Simulation summary

Task: estimate the r2SCAN result for chalcopyrite ZnSiP2 (I-42d, no. 122) (ε_biax = +1.5% in the (001) plane).
Answer: energy relative to the unstrained cell 3.773 meV/atom and mean in-plane stress, positive in tension 2.139 GPa

Q: What does Stillinger-Weber (force field) give for 4H-ZnS (+2% uniaxial deformation along [11-20], cell otherwise fixed)?
A: The energy relative to the unstrained cell is 2.411 meV/atom and the uniaxial stress, positive in tension is 1.969 GPa.

Q: What does r2SCAN give for ordered Ga0.8Al0.2P0.8As0.2 (Imm2, no. 44) (ε_biax = +0.8% in the (010) plane)?
A: The energy relative to the unstrained cell is 1.545 meV/atom and the mean in-plane stress, positive in tension is 1.474 GPa.

Q: What does PBEsol give for GeSi3C3Sn (Cm, no. 8) (ε_biax = +1% in the (010) plane)?
A: The energy relative to the unstrained cell is 2.706 meV/atom and the mean in-plane stress, positive in tension is 3.218 GPa.

Q: What does PET-MAD-S 1.6 (machine-learned potential) give for Ca2CuO3 (Immm, no. 71) (ε_[001] = +1.5%, uniaxial)?
A: The energy relative to the unstrained cell is 1.756 meV/atom and the uniaxial stress, positive in tension is 2.989 GPa.

Q: What does r2SCAN give for Sr2AlO3H (I4mm) (+3% biaxial strain in the (110) plane, other dimensions held) (remark: doubtful: two programs disagree under PBEsol)?
A: The energy relative to the unstrained cell is 16.84 meV/atom.

Task: estimate the MACE-MPA-0+D3(BJ) (machine-learned potential) result for t-Se (ε_[1-100] = -0.75%, uniaxial).
Answer: energy relative to the unstrained cell 0.063 meV/atom and uniaxial stress, positive in tension -0.093 GPa

Task: estimate the rVV10 result for ordered Sn0.25Ge0.75Se0.75Te0.25 (Pm, no. 6) (ε_biax = -0.8% in the (001) plane).
Answer: energy relative to the unstrained cell 0.761 meV/atom and mean in-plane stress, positive in tension -0.562 GPa

Task: estimate the MACE-MPA-0 (machine-learned potential) result for TaMn4Ru (F-43m) (-2% biaxial strain in the (111) plane).
Answer: energy relative to the unstrained cell 10.78 meV/atom and mean in-plane stress, positive in tension -7.289 GPa

Task: estimate the TPSS result for In2BP3 (I-4m2, no. 119) (ε_[001] = -3%, uniaxial).
Answer: energy relative to the unstrained cell 6.056 meV/atom and uniaxial stress, positive in tension -2.922 GPa

Task: estimate the SevenNet-0 (machine-learned potential) result for hexagonal perovskite BaNiO3 (ε_[0001] = -2%, uniaxial).
Answer: energy relative to the unstrained cell 3.034 meV/atom and uniaxial stress, positive in tension -3.556 GPa

Q: What does r2SCAN give for hexagonal beta-CuCNS ([0001]–[1-100] shear strain: +5.4%)?
A: The energy relative to the unstrained cell is 1.268 meV/atom and the shear stress is 0.450 GPa.